DFT results

DFT (PBE) run on AlP (space group P63/mmc) finished: density of states N(E) averaged over approximately E_F ± 0.2 eV = 0.143 states/eV per atom, energy relative to zinc blende = 280.9 meV/atom
PBE+U run on V₄BiO₁₀ (vanadium bismuth oxide) (space group No. 12) finished: net magnetization = 0.20 Bohr magnetons per atom
DFT (r2SCAN) run on Y3ScP4 (space group Pm-3m) finished: longitudinal wave velocity of the polycrystalline aggregate = 6.578 km/s, transverse wave speed c_T in a polycrystalline solid = 3.966 km/s, elastic-constant Debye temperature T_D = 466.1 K
MACE-MPA-0 (machine-learned potential) run on Mg₂H₂GeO₅ (space group No. 44) finished: mean atomic volume = 12.8 Å³ per atom
LAK run on TaNbO₄ (tantalum niobium oxide) (space group No. 113) finished: density of states N(E) averaged over approximately E_F ± 0.4 eV = 0.382 states/eV per atom
DFT (PBE) run on Sr-Pd-Cd compound Sr₂Pd₅Cd₅ (space group No. 187), biaxial ε_∥ = +2.4%, (0001) plane finished: mean atomic volume = 22.7 Å³ per atom
r2SCAN+rVV10 run on AlB₃N₂P₂ (space group No. 187) (remark: doubtful: it includes the strain energy of another functional's geometry) finished: E_form = -0.18 eV/atom
PET-OMat-S (machine-learned potential) run on cubic BaF2 (space group Fm-3m), +0.8% uniaxial strain along [111] finished: E(ε) − E(0) = 0.259 meV/atom, σ_uniaxial (tensile > 0) = 0.498 GPa
PET-OMat-S (machine-learned potential) run on InGa₇P₈ (indium gallium phosphide) (space group No. 156), biaxial ε_∥ = +2%, (0001) plane finished: mean atomic volume = 22.3 Å³ per atom
DFT (PBE) run on GaNbC₂ (gallium niobium carbide) (space group No. 186) (remark: doubtful: the gap is so narrow that the bands may be inverted) finished: CBM effective mass = 0.33 m0
DFT (PBEsol) run on BaSrTi₂O₆ (barium strontium titanium oxide) (space group No. 6) finished: CBM effective mass = 0.64 m0
DFT (r2SCAN) run on cubic K2TeBr6 (space group Fm-3m) finished: hole conductivity effective mass (directional harmonic mean) = 1.491 m0